Bi2CaMg2 (0001) [P-3m1, No. 164] (15.2-Å-thick slab) was studied in PBEsol, where its electron affinity χ equals 3.1 eV.
A nanosheet of STeW [R3m, No. 160] (2L) was studied in r2SCAN (remark: doubtful), where its electron affinity χ equals 5.7 eV.
Within HSE06@PBE, the (11-20) facet of CsBiF6 (caesium hexafluorobismuthate) [R-3, No. 148] (4.1-Å-thick slab) is found to have an electron affinity χ of 5.9 eV.
Within r2SCAN, BrClCuLi (11-20) [P3m1, No. 156] (3.9-Å-thick slab) is found to have an electron affinity χ of 2.3 eV.
When SnTe (Fm-3m) is measured, the electron affinity is 4.2 eV (8e+20 carriers per cm³, from Al-Al2O3-SnTe junction, tunnelling). Within PBEsol, β-tin monotelluride (001) (6.3-Å-thick slab) is found to have an electron affinity χ of 3.4 eV.
As measured, Cu2S (phase not stated) has an electron affinity of 4.25 eV. Within HSE06, the (001) surface of Cu2S [P43212] (7.8 Å film) is found to have an electron affinity χ of 3.3 eV.
Within r2SCAN, Al2As3In (11-20) [P3m1, No. 156] (8.2-Å-thick slab) is found to have an electron affinity χ of 4.0 eV.
2H-carborundum (10-10) (16.0 Å layer with hydrogen surface passivation) was studied in PBE, where its electron affinity χ equals 2.4 eV.
AlAs3Ga2 (11-20) [P3m1, No. 156] (4.0-Å-thick slab) was studied in PBEsol, where its electron affinity χ equals 3.8 eV.
Within PBE, ordered Ge0.8Si0.2 (100) [C2/m, No. 12] (17.4 Å layer with hydrogen surface passivation) is found to have an electron affinity χ of 3.9 eV.
When MgO (Fm-3m) is measured, the electron affinity is 1.2 eV. Within LDA, the (10-10) surface of h-MgO [P63/mmc] (12.1 Å film) is found to have an electron affinity χ of 2.5 eV.
The (010) facet of sinoite (disilicon dinitride oxide) (5.5-Å-thick slab) was studied in vdW-DF-cx, where its electron affinity χ equals 3.9 eV.
Within PBEsol, a (11-20) surface slab of ordered Mg0.5Zn0.5O (approx. thickness: 8 Å, orientation: {110} (parent cubic basis), substitution: Ge for outermost Mg) is found to have an electron affinity χ of 3.6 eV.
CsO2Sb (001) [C2/c, No. 15] (7.1-Å-thick slab) was studied in LAK, where its electron affinity χ equals 1.7 eV.
Cd2HgSSe2 (100) [Imm2, No. 44] (4.3-Å-thick slab) was studied in PBE+D3(BJ), where its electron affinity χ equals 4.1 eV.
BaCClNS (010) [P21/m, No. 11] (4.6-Å-thick slab) was studied in PBEsol, where its electron affinity χ equals 2.3 eV.